First-principles data

Crystal, System, Method, WBO(Rh–OH), Smallest Wiberg bond order among the Rh–OH2 bonds, Rh–H₂O Wiberg bond order (highest value)
Rh(OH)(H2O)5²⁺ (aq), "octahedrally coordinated, singlet spin state", ωB97M-V/SMD//B3LYP-D4 with no outer waters, 0.61, 0.24, 0.35